OH-terminated α-cristobalite SiO2(101) with 4.9 single Si-OH groups per nm², band of the O-C stretch of CH3 bonded to O (one mode per cell) at the reacting site after the step O-H* + Hf(MeCp)2Me(OMe) → O-Hf(MeCp)Me(OMe)* + MeCpH, simulation cell of 1.6 nm²; rev-vdW-DF2 (remark: not checked against measurements; the product may have lower forms); surface-normal component of the infrared intensity per cell 40 km/mol